DFT results

DFT-r2SCAN run on Si(001) slab with an additional 2 P and 2 H (model 852613) finished: relative energy (starting structure = 0) = -3.51 eV